Calculated properties

1. a-SiO$_{2}$ slab with 4.1 surface OH per nm², reaction O-H* + MoO2Cl2 → O-MoO2Cl* + HCl at a full inhibitor layer of ethanol (bound by EtOH + OH* → C2H5O* + H2O; 3.4 per nm²), less one molecule per cell,, 1.45 nm² periodic slab, gas held at 10 Pa: transition-state theory on ωB97M-V//r2SCAN+rVV10 (remark: not checked against measurements; one patch of a glass that a learned potential made; the slab has a lower form; with estimated vibrations) Arrhenius E$_{a}$ of the reaction from the adsorbed state at 400 °C 0.72 eV, log10 of the forward rate constant from the adsorbed state (s⁻¹) at 400 °C 7.8, base-10 logarithm of the reverse rate coefficient in s⁻¹ at 400 °C 8.5, Arrhenius desorption energy E$_{des}$ of the gaseous product, T = 400 °C 0.37 eV, log10 k$_{des}$ (k$_{des}$ in s⁻¹) for the gaseous product at 400 °C 12.4, log10 of the reaction probability at 400 °C -4.4
2. InGaZnO$_{4}$ in No. 10, V$_{O}$-V$_{Zn}$, Ga and Zn ordered in rows, charge 0, on the O site with 2 Ga at 1.88 to 2.15 Å and 2 Zn at 1.97 Å, atom: Zn with 4 O at 1.92 to 2.13 Å, 2.2 Å from the defect: r2SCAN ΔSCF (remark: such values missed their lab check, which had only other elements) Zn 2p core-level binding energy shift from the defect-free crystal 0.91 eV, initial-state component of the zinc 2p XPS chemical shift, referenced to the defect-free host 1.05 eV, screening contribution to the Zn 2p binding-energy shift with respect to the pristine crystal -0.14 eV
3. dissociation of adsorbed Ru(CF$_{3}$C(O)CC(CF$_{3}$)O) into Ru* and CF$_{3}$C(O)CC(CF$_{3}$)O* on Ru(0001): RPBE//rev-vdW-DF2 (remark: this method puts whole depositions too far uphill) Δ$_{r}$E for separately adsorbed species -0.02 eV
4. diamond cubic Si in Fd-3m, interstitial Ni: HSE06 nearest-neighbor Ni-Si distance (charge state 0) 2.29 Å
5. monoclinic HfO$_{2}$, Ir$_{Hf}$, N↑ − N↓ equivalent to 0 μB at q = -5 and 1 μB at q = -6, higher-lying local minimum at q = -5: DD-r2SCAN (remark: the same atoms are lower as another defect; an unsure charge correction; the host also self-traps holes; such values missed their lab check) full width at half maximum of the emission band at 0 K for hole capture at charge -6 0.46 eV
6. AlMe2(OiPr) adsorbed on bare Ni(111), 1.20 intact molecules per nm²: r2SCAN+rVV10 (remark: at best metastable, as a reacted form is lower in r2SCAN+rVV10) minimum Al-Ni distance between adsorbate Al and surface Ni 2.34 Å, minimum C-Ni distance between adsorbate C and surface Ni 2.12 Å, largest change in aluminum-carbon bond length on adsorption 0.204 Å, largest change in carbon-hydrogen bond length on adsorption 0.027 Å, largest change in aluminum-oxygen bond length on adsorption 0.017 Å
7. gas-phase ion-pair formation e⁻ + WMe5 → WMe4⁺ + CH3⁻ + e⁻: PBE0-D3(BJ)//ωB97X-D3(BJ) (remark: not checked against measurements) 0 K thermochemical threshold energy 8.27 eV
8. clean Cu(111) surface, tricarbonyl(trimethylenemethane)ruthenium adsorbed on a full inhibitor layer of 1-octanethiol (bound by OctSH → C8H17S* + ½ H2; 6.1 per nm²), 1.48 nm² periodic slab, gas held at 10 Pa: transition-state theory on optB88-vdW//r2SCAN+rVV10 (remark: not checked against measurements; with estimated vibrations) log10(θ) at adsorption-desorption equilibrium for the intact molecule, 250 °C, reactions ignored -10.1